Calculated properties

CCSD(T)//ωB97X-D3(BJ) run on the gas-phase ion-pair formation e⁻ + AlCl(NH2)2 → AlCl(NH2)⁺ + NH2⁻ + e⁻ (remark: not checked against measurements) finished: thermodynamic threshold (T = 0 K) = 11.17 eV
r2SCAN run on amorphous ternary oxide containing indium and zinc in a mole ratio of 1 to 5, O atom (bonded to 1 In and 3 Zn; 3.06 Å from the defect) at interstitial H (charge -1; as a hydroxyl; nearest metals Zn at 2.4 Å, Zn at 2.4 Å, Zn at 2.6 Å, Zn at 2.8 Å and Zn at 2.9 Å) (remark: such values missed their lab check; a learned potential made the glass; it may ionize in a larger cell; metals trap two of the electrons, and in HSE06 such forms are almost never as stable as charge +1; includes a lasting rearrangement of the glass) finished: NQCC C_Q for ¹⁷O = 1.51 MHz, quadrupolar asymmetry parameter ηQ = 0.48
r2SCAN run on zb-Al₀.₇₅Sc₀.₂₅N supercell with Ca substituted at 6.25% of the cation positions and 2.08% of the N positions emptied to compensate, relaxed lattice parameters and positions (zero stress), one Al₃₃Sc₁₂Ca₃N₄₇ SQS, no configurational averaging (remark: not checked against measurements) finished: ΔE vs. wurtzite (B4) = 132.3 meV per formula unit
LDA run on perovskite SrTiO3 with 1 Ga for Ti and 1 interstitial H in 4 formula units, lowest arrangement found, stress-free, space group Pm, pseudocubic axes a ≤ b ≤ c (remark: the same calculation in PBEsol on the r2SCAN+rVV10 structure missed its lab check) finished: ion-clamped dielectric constant in the a direction = 5.49, optical dielectric constant along the b axis = 5.24, high-frequency relative permittivity parallel to the c axis = 5.51
r2SCAN+rVV10//rev-vdW-DF2 run on reaction Mo(PhMe)2* + O* → Mo(PhMe)* + cyclo[C(CH3)(O)CHCHCHCHCH]* on Mo(110) (remark: the same calculation in rev-vdW-DF2 missed its lab check; the path may rise further; only an estimate, as no saddle converged) finished: ETS − EIS, with the reactants adsorbed separately as the initial state = 1.19 eV
HSE06-D3//r2SCAN+rVV10 run on W(CO)6 adsorbed on fluorinated wurtzite ZnO(10-10), with 11.9 F per nm², coverage 0.75 per nm², intact (remark: not checked against measurements; the surface is metastable, as it has a lower form) finished: binding energy to the surface (negative if bound) = -0.71 eV
r2SCAN run on c-indium(III) oxide, chromium-on-indium substitution, 6-coordinate In site, mean In–O bond length 2.18 Å, spin-only moments 2 μB (charge +1) and 3 μB (charge 0), charge +1 in a higher-lying local minimum finished: generalized coordinate change ΔQ, charge states +1/0 = 1.39 amu^½ Å, maximum displacement of any atom between the q = +1 and q = 0 geometries = 0.13 angstrom
r2SCAN run on lanthanum in place of an titanium atom in amorphous TiN, site-averaged (remark: not checked against measurements; a learned potential made the glass; sites were chosen for an easy hop of the host's atom) finished: migration energy for exchange with a neighbouring Ti vacancy = 0.78 eV
r2SCAN-D4//PBE0-D3(BJ) run on gas-phase reaction AsCl2Br → AsCl2 + Br finished: reaction enthalpy for bond cleavage at 298 K = 254.1 kJ mol⁻¹
r2SCAN ΔSCF on r2SCAN+rVV10 geometries run on Si-terminated bare CoSi₂(111) surface (outermost trilayer Si-Co-Si), surface Co atom (bonded to 7 Si, and to C of the adsorbate; 0.2 Å below the adsorbate-free surface's top heavy atom) beside intact adsorbed Mo(CO)6, at a coverage of 0.91/nm² (remark: its lab check passed, but had no case like this; its calibration, in a metal, may not carry over; at best metastable, as a reacted form is lower) finished: Co 2p3/2 core-level binding energy relative to EF (calibrated against one experimental peak) = 778.98 eV
rev-vdW-DF2 run on CH₃NC* → CH₂NC* + H* step on the Si-terminated RhSi(011) slab (MnP prototype, axes b < a < c) (remark: not checked against measurements) finished: reaction energy at infinite separation of the adsorbed species = 0.13 eV
r2SCAN run on amorphous ternary oxide containing indium and zinc in a mole ratio of 2 to 1, O atom (neighbours In at 2.07 Å (which has 5 O), In at 2.12 Å (6 O), In at 2.14 Å (5 O), In at 2.45 Å (5 O); 2.38 Å from the defect) at an O vacancy holding one H (charge +1; as H on metal; the missing O was bonded to 3 In and 1 Zn; nearest metals Zn at 1.8 Å, In at 2.1 Å, In at 2.3 Å, In at 2.6 Å and In at 3.4 Å) (remark: such values missed their lab check; a learned potential made the glass; the sign means little, as η is near 1) finished: NQCC C_Q for ¹⁷O = -2.35 MHz, quadrupolar asymmetry parameter ηQ = 0.94